DFT results

Q: What does LAK give for V3Al [P4/mmm] (-0.8% isotropic strain within the (100) plane)?
A: The density of states within about 0.2 eV of the Fermi level is 0.685 states/eV per atom and the mean Fermi velocity is 2.996 10⁵ m/s.

Q: What does DFT (PBEsol) give for HfZr2B6 [P6/mmm]?
A: The density of states within about 0.2 eV of the Fermi level is 0.098 states/eV per atom, the shear modulus (Hill average) is 249.0 GPa, the Young's modulus (Hill average) is 563.0 GPa, the elastic constant C11 is 601.0 GPa, the elastic constant C12 is 60.38 GPa and the elastic constant C13 is 127.5 GPa.

Task: estimate the optB88-vdW result for HfCrAg [P4/nmm] (cell parameters taken from HfNbAg).
Answer: density of states within about 0.2 eV of the Fermi level 0.901 states/eV per atom

Q: What does DFT (PBEsol) give for ZrRhNiZn [F-43m]?
A: The density of states within about 0.2 eV of the Fermi level is 0.724 states/eV per atom and the mean Fermi velocity is 3.876 10⁵ m/s.

Q: What does r2SCAN meta-GGA give for HfV3P2 [I4mm]?
A: The density of states within about 0.2 eV of the Fermi level is 0.718 states/eV per atom.

Q: What does DFT (PBEsol) give for Ti3PtZn2 [P4mm]?
A: The density of states within about 0.2 eV of the Fermi level is 0.641 states/eV per atom, the shear modulus (Hill average) is 59.23 GPa, the Young's modulus (Hill average) is 156.4 GPa, the elastic constant C11 is 178.8 GPa, the elastic constant C12 is 142.9 GPa and the elastic constant C13 is 119.3 GPa.

Q: What does DFT (PBEsol) give for Sr2Cu2CdO2Se2 [I4/mmm] (cell parameters taken from Sr2Cu2ZnO2Se2)?
A: The density of states within about 0.2 eV of the Fermi level is 0.035 states/eV per atom.

Q: What does mBEEF give for Cu2La2Sb2N [I4/mmm]?
A: The density of states within about 0.2 eV of the Fermi level is 0.629 states/eV per atom.

Q: What does DFT (PBEsol) give for AuLiCu2 [P4/mmm]?
A: The density of states within about 0.2 eV of the Fermi level is 0.283 states/eV per atom, the mean Fermi velocity is 8.057 10⁵ m/s, the shear modulus (Hill average) is 45.95 GPa, the Young's modulus (Hill average) is 122.1 GPa, the elastic constant C11 is 145.1 GPa and the elastic constant C12 is 96.09 GPa.

Q: What does DFT-LDA give for Fe4Al3Si [P4/mmm]?
A: The density of states within about 0.2 eV of the Fermi level is 1.059 states/eV per atom, the spin polarisation near the Fermi level is -30.96 % and the largest spin moment on one atom is 0.576 μB.

Task: estimate the rSCAN result for LaCo2Si [R-3m].
Answer: density of states within about 0.2 eV of the Fermi level 0.840 states/eV per atom and mean Fermi velocity 2.617 10⁵ m/s

Task: estimate the r2SCAN meta-GGA result for YAg2Al [P63/mmc] (cell parameters taken from YPd2Al).
Answer: density of states within about 0.2 eV of the Fermi level 0.552 states/eV per atom

Q: What does rSCAN give for ZrPtCuAl [F-43m]?
A: The density of states within about 0.2 eV of the Fermi level is 0.339 states/eV per atom and the mean Fermi velocity is 3.855 10⁵ m/s.

Q: What does r2SCAN meta-GGA give for La3Ge [I4/mmm]?
A: The density of states within about 0.2 eV of the Fermi level is 1.170 states/eV per atom, the mean Fermi velocity is 4.107 10⁵ m/s, the Drude plasma energy (mean over directions) is 4.781 eV, the Drude plasma energy (in the basal plane) is 4.961 eV, the resistivity times mean free path, ρλ (mean over directions) is 10.73 10⁻¹⁶ Ω m² and the resistivity times mean free path, ρλ (in the basal plane) is 9.879 10⁻¹⁶ Ω m².

Task: estimate the r2SCAN meta-GGA result for Mg3RhGa2 [Immm] (-1% uniaxial strain along [100]).
Answer: density of states within about 0.2 eV of the Fermi level 0.438 states/eV per atom

Q: What does DFT (PBEsol) give for HfPt2Au [I4/mmm] (-0.5% biaxial strain in the (001) plane)?
A: The density of states within about 0.2 eV of the Fermi level is 0.295 states/eV per atom, the mean Fermi velocity is 6.799 10⁵ m/s, the energy relative to the unstrained cell is 0.727 meV/atom and the mean in-plane stress, positive in tension is -1.465 GPa.

Task: estimate the DFT-LDA result for ZrSi2 [Cmcm] (-3% biaxial strain in the (001) plane).
Answer: density of states within about 0.2 eV of the Fermi level 0.208 states/eV per atom, energy relative to the unstrained cell 25.46 meV/atom and mean in-plane stress, positive in tension -8.842 GPa

Task: estimate the rVV10 result for Ta2Se [P4/nmm] (-0.8% uniaxial strain along [110]).
Answer: density of states within about 0.2 eV of the Fermi level 0.714 states/eV per atom, energy relative to the unstrained cell 0.968 meV/atom and uniaxial stress, positive in tension -1.857 GPa

Q: What does OFR2 give for PtTeSe [P3m1]?
A: The density of states within about 0.2 eV of the Fermi level is 0.327 states/eV per atom and the mean Fermi velocity is 4.922 10⁵ m/s.

Q: What does r2SCAN meta-GGA give for MoP2 [C2/m] (+1.5% biaxial strain in the (001) plane)?
A: The density of states within about 0.2 eV of the Fermi level is 0.263 states/eV per atom, the energy relative to the unstrained cell is 7.017 meV/atom and the mean in-plane stress, positive in tension is 4.863 GPa.

Task: estimate the MS-PBEl result for Ti3Mo3Ge2Si [P-62m].
Answer: density of states within about 0.2 eV of the Fermi level 0.802 states/eV per atom

Q: What does r2SCAN meta-GGA give for ZrTiAu [I4mm] (cell parameters taken from ZrTiPd) (remark: doubtful: the average over energy may be far from the value at the Fermi level itself, and can even change the other way)?
A: The density of states within about 0.2 eV of the Fermi level is 0.511 states/eV per atom.

Q: What does optB86b-vdW give for LiIrBi2O6 [R3] (-1.2% isotropic strain within the (11-20) plane)?
A: The density of states within about 0.2 eV of the Fermi level is 0.462 states/eV per atom.

Q: What does DFT (PBEsol) give for CsCl-type RhIn [Pm-3m]?
A: The density of states within about 0.2 eV of the Fermi level is 0.618 states/eV per atom and the mean Fermi velocity is 4.000 10⁵ m/s.